First-principles data

DFT (PBEsol) predicts that Y3Co2Zn (P4/mmm) has a transverse speed of sound in a polycrystal of 2.479 km/s and an elastic Debye temperature of 307.6 K.

DFT (PBEsol) gives LaSc2In3Te6 (Cm) a transverse speed of sound in a polycrystal of 1.684 km/s and an elastic Debye temperature of 177.1 K.

DFT (PBEsol) predicts that LiSn2I5 (C2) has a transverse speed of sound in a polycrystal of 1.252 km/s and an elastic Debye temperature of 123.5 K.

PET-MAD-S 1.6 (machine-learned potential) predicts that ZrNbAl3Ga (R3m) has a transverse speed of sound in a polycrystal of 4.109 km/s and an elastic Debye temperature of 533.1 K.

MACE-MPA-0 (machine-learned potential) gives Hf5InPt4 (C2/m) a transverse speed of sound in a polycrystal of 1.599 km/s and an elastic Debye temperature of 193.5 K.

DFT (PBEsol) gives SrCrGe (P4/nmm) (remark: not the ground state) a transverse speed of sound in a polycrystal of 2.405 km/s and an elastic Debye temperature of 279.7 K.

DFT (PBEsol) gives Ca5Mg3Si4 (P-43m) a transverse speed of sound in a polycrystal of 3.642 km/s and an elastic Debye temperature of 405.1 K.

DFT (PBEsol) predicts that Ca2MgS3 (Immm) has a transverse speed of sound in a polycrystal of 4.000 km/s and an elastic Debye temperature of 480.3 K.